crystal, symmetry, functional, V/N [A^3/atom]
TaZrN2, P-6m2, PET-MAD-S 1.6 (machine-learned potential), 11.2